* tetragonal TiNb2Si2 [P4/mbm, tetragonal], Al-for-Si substitution (Al_Si), 1 in 12: DFT-r2SCAN density of states within about 0.4 eV of the Fermi level 0.305 states/eV per atom
* hexagonal TaFeB4 [P6/mmm, hexagonal]: DFT (LDA) density of states within about 0.4 eV of the Fermi level 0.404 states/eV per atom
* monoclinic Hf3Ta2C5 [C2/m, monoclinic], neutral Hf-on-Ta antisite (Hf_Ta), 30-atom cell: DFT (LDA) density of states within about 0.4 eV of the Fermi level 0.245 states/eV per atom
* ZrPdAg [P4/nmm], V substituting for Zr, 1 in 8: DFT-PBEsol density of states within about 0.4 eV of the Fermi level 0.587 states/eV per atom
* Pd5SnTe2, neutral Te-on-Pd antisite (Te_Pd) (12-fold site) in a sheet, 32-atom cell: DFT-HSE06 density of states within about 0.4 eV of the Fermi level 0.403 states/eV per atom
* hexagonal Hf6GaBi2 [P-62m, hexagonal], neutral O at an interstitial site (O_i), 27-atom cell: DFT-PBEsol density of states within about 0.4 eV of the Fermi level 0.444 states/eV per atom
* trigonal Sc2C [P-3m1, trigonal], N-for-C substitution (N_C), 1 in 9: DFT (LDA) density of states within about 0.4 eV of the Fermi level 0.884 states/eV per atom
* trigonal Hf2TaS2Se4 [P3m1, trigonal]: vdW-DF3-opt2 density of states within about 0.4 eV of the Fermi level 0.291 states/eV per atom
* trigonal TiTa5Al2C4 [P-3m1, trigonal]: r2SCAN-L density of states within about 0.4 eV of the Fermi level 0.247 states/eV per atom
* orthorhombic AuCu4Sn3 [Pmm2, orthorhombic], neutral Sn-on-Au antisite (Sn_Au), 32-atom cell: DFT-r2SCAN density of states within about 0.4 eV of the Fermi level 0.333 states/eV per atom
* Sr2Cu4GeP3 [P-4m2]: r2SCAN+D3(BJ)-ATM density of states within about 0.4 eV of the Fermi level 0.286 states/eV per atom
* tetragonal PtPd6Cu [P4/mmm, tetragonal]: MS-B86bl density of states within about 0.4 eV of the Fermi level 1.414 states/eV per atom
* rhombohedral Zr4InTe8 [R-3m, rhombohedral], neutral N at an interstitial site (N_i), 26-atom cell: DFT-r2SCAN density of states within about 0.4 eV of the Fermi level 0.316 states/eV per atom
* triclinic Si7C3Ge4 [P1, triclinic]: mBEEF density of states within about 0.4 eV of the Fermi level 0.058 states/eV per atom
* γ-MoC [P-6m2, hexagonal], Pd-for-Mo substitution (Pd_Mo), 1 in 18: DFT-HSE06 density of states within about 0.4 eV of the Fermi level 0.203 states/eV per atom
* hexagonal ZrTaAlC [P63mc, hexagonal], O-for-C substitution (O_C), 5.56% O: DFT-HSE06 density of states within about 0.4 eV of the Fermi level 0.264 states/eV per atom
* Zr3Si2Ge [C2/c]: mBEEF density of states within about 0.4 eV of the Fermi level 0.341 states/eV per atom
* monoclinic Sc3Fe8Ga [Cm, monoclinic], Os-for-Fe substitution (Os_Fe) (site 1 of 4), 1 in 24: r2SCAN+rVV10 density of states within about 0.4 eV of the Fermi level 0.701 states/eV per atom, spin polarisation near the Fermi level -32.11 %, net spin moment of the cell 46.05 μB, largest spin moment on one atom 2.558 μB
* monoclinic ZrIr2Co [C2/m, monoclinic]: BEEF-vdW density of states within about 0.4 eV of the Fermi level 1.060 states/eV per atom
* tetragonal Nb3B2 [P4/mbm, tetragonal], Pb-for-Nb substitution (Pb_Nb) (12-fold site), 16.7% Pb: r2SCAN+SOC density of states within about 0.4 eV of the Fermi level 0.456 states/eV per atom
* monoclinic RhPt8Pd2 [C2/m, monoclinic]: DFT-HSE06 density of states within about 0.4 eV of the Fermi level 1.185 states/eV per atom
* tetragonal RbCuFCl2 [I4/mcm, tetragonal]: DFT-r2SCAN density of states within about 0.4 eV of the Fermi level 0.217 states/eV per atom
* θ-TaN [P-6m2], Cd substituting for Ta, 1 in 18: DFT-HSE06 density of states within about 0.4 eV of the Fermi level 0.131 states/eV per atom
* beta1-Ni3Si: AM05 density of states within about 0.4 eV of the Fermi level 0.646 states/eV per atom
* trigonal RbCoO6I [P312, trigonal]: DFT-r2SCAN density of states within about 0.4 eV of the Fermi level 0.326 states/eV per atom, spin polarisation near the Fermi level -95.33 %, largest spin moment on one atom 0.678 μB
* orthorhombic Co6Al5Ge [Cmmm, orthorhombic]: DFT-r2SCAN density of states within about 0.4 eV of the Fermi level 0.405 states/eV per atom, spin polarisation near the Fermi level 47.85 %, largest spin moment on one atom 0.537 μB
* tetragonal CaYSe2 [P4/mmm, tetragonal], S-for-Se substitution (S_Se) (next to 4 Ca and 2 Y), 5% S: DFT-HSE06 density of states within about 0.4 eV of the Fermi level 0.260 states/eV per atom
* trigonal Sc3Si5 [P31m, trigonal], neutral H at an interstitial site (H_i), 24-atom cell: HISS density of states within about 0.4 eV of the Fermi level 0.219 states/eV per atom
* V4AlSe8 [F-43m]: DFT-r2SCAN density of states within about 0.4 eV of the Fermi level 0.387 states/eV per atom, spin polarisation near the Fermi level 17.20 %, largest spin moment on one atom 1.358 μB
* Pt7Cu [Fm-3m], Zr substituting for Cu, 1 in 4: DFT-PBEsol (remark: doubtful) density of states within about 0.4 eV of the Fermi level 1.062 states/eV per atom
* trigonal Ba2SrAg6 [P-31m, trigonal], neutral Sr-on-Ba antisite (Sr_Ba), 27-atom cell: r2SCAN+SOC density of states within about 0.4 eV of the Fermi level 0.392 states/eV per atom
* tetragonal La2O [P4/mmm, tetragonal], C-for-O substitution (C_O), 1 in 8: DFT-HSE06 density of states within about 0.4 eV of the Fermi level 0.718 states/eV per atom